Simulation summary

Cu₂ScYO₂TeSe (space group Imm2); r2SCAN; energy relative to the composition-weighted average of YScCu₂O₂Se₂ and YScCu₂O₂Te₂ in their P4mm forms 9.315 meV atom⁻¹
Cu₄Sc₂Y₂O₄Te₃Se (space group I4mm); SCAN (remark: doubtful: it includes the strain energy of another functional's geometry); energy relative to the composition-weighted average of YScCu₂O₂Se₂ and YScCu₂O₂Te₂ in their P4mm forms 9.470 meV atom⁻¹